DFT results

CdHg2STe2 (Imm2, orthorhombic)
functional: Stillinger-Weber (force field)
Hill shear modulus: 18.49 GPa
E_VRH: 49.10 GPa
ν (Hill average): 0.328
v_L (polycrystal): 3.154 km s⁻¹
transverse wave speed c_T in a polycrystalline solid: 1.597 km s⁻¹
Debye temperature (elastic): 170.5 K

NaInSeTe (Cc, monoclinic), neutral vacancy on the Te sublattice (V_Te), 32-atom cell, from the pure elements
functional: r2SCAN+rVV10+SOC
remark: doubtful: it includes the strain energy of another functional's geometry
E_f: 1.79 eV